We ran HSE06+D3 on a nanosheet of orthorhombic MoSSe (Pnnm) (1 layer thick) and found that its ionization potential is 5.98 eV. We ran HSE12s on rhombohedral RbBrF2(11-20) (R-3m) (film thickness 4.6 Å) and found that its ionization potential is 7.70 eV. We ran HLE17 on orthorhombic ordered GaP0.2Sb0.8(100) (Imm2) (film thickness 8.5 Å) and found that its ionization potential is 5.83 eV. We ran r²SCAN+D3(BJ) on the (11-20) surface of KIrS2 (R-3m) (7.4 Å film) and found that its ionization potential is 3.74 eV. When orthorhombic Cd2Zn3S2Se3(100) (Imm2) (film thickness 6.0 Å) is calculated with LDA, the ionization potential is 5.69 eV. We ran HISS on a neutral In-on-Nb antisite in a sheet of InNbO3 (30-atom cell) (remark: doubtful) and found that its ionization potential is 5.16 eV. When a nanosheet of AlSCl is calculated with mBEEF (remark: doubtful), the ionization potential is 8.51 eV. We ran HSE on a (010)-cut slab of Ge9C (~8 Å thick) (remark: doubtful: this k-mesh is coarse for a metal) and found that its ionization potential is 4.85 eV. When tetragonal HfFeGe(001) (P4/nmm) (film thickness 6.2 Å) is calculated with N12, the ionization potential is 3.06 eV. We ran HSE on monoclinic BaFeN3(010) (C2/m) (film thickness 4.4 Å) and found that its ionization potential is 2.93 eV. When a sheet of InSbSeTe2 is calculated with r²SCAN (remark: doubtful), the ionization potential is 5.63 eV. We ran HSEsol on tetragonal Ag2CuInS4(100) (I-4) (film thickness 5.6 Å) and found that its ionization potential is 6.09 eV. When trigonal GaAl3As3Sb(11-20) (P3m1) (film thickness 4.1 Å) is calculated with HSE, the ionization potential is 5.97 eV. When orthorhombic BaYNO(100) (Pca21) (film thickness 7.1 Å) is calculated with HSE, the ionization potential is 3.04 eV. We ran HSE on monoclinic Ag2HgGeS3Te(010) (Cm) (film thickness 4.0 Å) and found that its ionization potential is 6.24 eV. We ran WC on orthorhombic BaTeS3(001) (Pnma) (film thickness 5.5 Å) and found that its ionization potential is 4.54 eV. We ran r²SCAN on the (010) surface of ZnGePAs (Cc) (3.9 Å film) and found that its ionization potential is 5.72 eV. When tetragonal CsCdAs(100) (P4/nmm) (film thickness 11.5 Å) is calculated with GGA-PBEsol, the ionization potential is 2.97 eV. We ran GGA-PBEsol on the (110) surface of Cu2ZrS3 (C2/m) (10.9 Å film) and found that its ionization potential is 5.45 eV. We ran r²SCAN on tetragonal ordered CdS0.2Se0.8(100) (I-4) (film thickness 9.5 Å) and found that its ionization potential is 5.79 eV. When a nanosheet of Hf2Zr3S7Se3 is calculated with TASK, the ionization potential is 6.42 eV. We ran HSE on tetragonal TaVO5(100) (P4/n) (film thickness 13.6 Å) and found that its ionization potential is 8.43 eV. When the (100) surface of Cu2Ge3O8 (C2/m) (9.6 Å film) is calculated with HISS (remark: not the ground state), the ionization potential is 8.20 eV. We ran r²SCAN+D3(BJ) on a nanosheet of monoclinic NaTaOCl4 (C2/m) (2-layer stack) (remark: doubtful: the cells may differ in a second way, such as a distortion that only some of them made, so their differences needn't come from the stated change) and found that its ionization potential is 8.29 eV. When tetragonal TbAgTe2(100) (P-421m) (film thickness 6.9 Å) is calculated with HISS (remark: not the ground state), the ionization potential is 6.04 eV. We ran HISS on triclinic InGaB2As4(010) (P1) (film thickness 3.7 Å) and found that its ionization potential is 5.91 eV. We ran HSE on orthorhombic ordered Hg0.5Zn0.5S(010) (Pna21) (film thickness 11.9 Å) and found that its ionization potential is 6.48 eV. When the (001) surface of Sr5O4 (I4/m) (10.4 Å film) is calculated with HSE, the ionization potential is 2.28 eV. We ran HSE on orthorhombic yttrium orthoferrite(100) (film thickness 5.5 Å) (remark: doubtful: the run may have ended in a false, metastable or unconverged electronic or spin state) and found that its ionization potential is 5.60 eV. We ran r²SCAN on the (100) surface of Sr2GeO4 (P21/m) (10.8 Å film) and found that its ionization potential is 5.92 eV. When orthorhombic InGaPAs(100) (Pmm2) (film thickness 10.1 Å) is calculated with HISS, the ionization potential is 5.60 eV. When the (11-20) surface of Ag6TeO6 (R-3) (10.3 Å film) is calculated with HSE, the ionization potential is 5.72 eV.